Simulation summary

formula & symmetry & system & theory & result & experimental value \\
\hline
PtNiGe & I-4m2 & - & DFT-PBE & V/N 15 Å3/atom & - \\
rock-salt TiN(110) slab & - & slab thickness = 8.9 Å & DFT-PBEsol & vacuum work function 3.1 eV & TiN (Fm-3m): work function = 4.7 eV \\
NiSb2 & - & (100) film, about 10 Å thick, with P for the outermost Sb & DFT-PBE & avg. NN distance r_NN 2.390 Å; vertical distance between the top and bottom atoms 9.028 Å; distance from a substituent to the closest unsubstituted atom of the slab 2.125 Å & - \\
ScSbGa2YN5 & Imm2 & - & r²SCAN+SOC & density of states within about 0.4 eV of the Fermi energy 0.166 states/eV per atom & - \\